Calculated properties

* NbWC [P4/nmm]: optB86b-vdW N(E) within ~0.2 eV of E_F 0.496 states/eV per atom
* CaAgAuIn [F-43m, no. 216]: optB88-vdW N(E) within ~0.4 eV of E_F 0.397 states/eV per atom
* TiNbVW [F-43m, no. 216]: WC N(E) within ~0.2 eV of E_F 1.688 states/eV per atom, mean magnitude of the group velocity on the Fermi surface 3.802 10⁵ m/s
* Heusler ZrRu2Sn: PBEsol minimum optical phonon frequency ω_min at the Γ point (imaginary modes negative) 187.9 cm⁻¹
* NiAuBi2 [P-3m1, no. 164]: PET-OMat-S (machine-learned potential) V/N 23 A^3/atom
* ZnAl2SnP4 [I-42m]: PBEsol effective mass of electrons 0.40 m₀
* AgF2 (silver(II) fluoride) [P21/c, no. 14], (001) plane strained biaxially by +1%, remaining dimensions unchanged: PBEsol ⟨d_NN⟩ 2.079 Å, minimum distance from Ag to its nearest neighbors 2.079 Å, first-shell Ag bond distance (max.) 2.089 Å
* Lu4CS3 [I4/mmm, no. 139]: r2SCAN bulk resistivity at room temperature 24 μΩ·cm
* Fr2MnI6 [Fm-3m]: MGGAC magnetic moment per atom 0.3 μB/atom
* VPd5 [Cmmm, no. 65]: PBEsol+SOC N(E) within ~0.2 eV of E_F 1.063 states/eV per atom, largest local magnetic moment (spin contribution) 0.788 μ_B, maximum magnitude of the site-projected orbital moment 0.009 μ_B
* IrIn2 [C2/m, no. 12]: HSE06 enthalpy of formation -0.2 eV/atom
* Cs3TaS2Se2 [Fmm2, no. 42]: r2SCAN theoretical density 4.210 g/cc, ⟨d_NN⟩ 2.764 Å, a-axis length 10.72 Å, lattice parameter b 13.35 Å, cell length c 8.835 Å, average Cs-site bond length (6 nearest neighbors) 3.652 Å
* Sc4Pb3Ge [Cm, no. 8]: PET-OMAD-S (machine-learned potential) V/N 23 A^3/atom
* tetragonal BaO2 [I4/mmm], -3% biaxial strain in the (110) plane: AM05 theoretical bandgap 2.0 eV
* chalcopyrite cadmium tin arsenide, -0.5% (100) biaxial strain: PBEsol minimum optical phonon frequency ω_min at the Γ point (imaginary modes negative) 39.06 cm⁻¹
* CaMnRhP2 [I-4m2], +1% uniaxial strain along [100]: LDA V/N 15 A^3/atom